First-principles data

Ru4CuAl5 (110) (space group P4/m, tetragonal), film 9.3 angstroms in thickness by PBEsol → surface energy 3.2 J/m²
Sc2Cu2Bi (space group P4/mbm), (101) surface, 10.0 Å film by r2SCAN+SOC (remark: doubtful: it includes the strain energy of another functional's geometry) → surface energy 1.3 J/m²
MgAg8In2 (100) (space group C2/m, monoclinic), film 21.5 angstroms in thickness by r2SCAN → surface energy 0.8 J/m²
SrCo2GeP (space group I4mm), (100) surface, 7.5 Å film by HSE06 (remark: doubtful: it includes the strain energy of another functional's geometry) → surface energy 1.4 J/m²
Ti3Sb (space group Pm-3m), (311) surface, 12.4 Å film by SG4 (remark: doubtful: it includes the strain energy of another functional's geometry) → surface energy 1.8 J/m²
NbPtGe (space group P-6m2), (11-20) surface, 8.6 Å film by LDA (remark: doubtful: it includes the strain energy of another functional's geometry) → surface energy 1.9 J/m²
PdGaAl (100) (space group I4mm, tetragonal), film 6.7 angstroms in thickness by HISS (remark: doubtful: it includes the strain energy of another functional's geometry) → surface energy 1.2 J/m²
Sc6AlN7 (space group C2/m), (100) surface, 9.8 Å film by r2SCAN+D3(BJ) → surface energy 2.3 J/m²